DFT results

BN [F-43m], vacancy of B next to a vacancy of N, charge -1, spin 1/2, about Cs symmetry, nucleus: B with 4 N at 1.47 to 1.59 Å, 3.05 Å from the atom with the most spin, mean of 2 alike by r2SCAN on HSE06 geometries (remark: in a test radical the isotropic part was over 25% off the all-electron value) -> ¹¹B isotropic HFCC -4.90 MHz, axial part b of the boron-11 hyperfine tensor (where A∥ = a + 2b) 0.77 MHz